{"compound": "gaseous Cr(acac)⁻", "system": "anion of: (acetylacetonato)chromium", "method": "ωB97M-V//ωB97X-D3(BJ)", "ground-state spin multiplicity": 7}
{"compound": "gaseous IrOCl4⁻", "system": "anion of: tetrachlorooxoiridium", "method": "ωB97M-V//ωB97X-D3(BJ)", "ground-state spin multiplicity": 3}
{"compound": "gaseous SnMe(vinyl)", "system": "name: methyl(vinyl)tin", "method": "ωB97M-V//ωB97X-D3(BJ)", "ground-state spin multiplicity": 1}
{"compound": "gaseous MoCl2(PMe3)⁻", "system": "anion of: dichloro(trimethylphosphine)molybdenum", "method": "ωB97M-V//ωB97X-D3(BJ)", "remark": "a ground state's spin is unsure", "ground-state spin multiplicity": 6}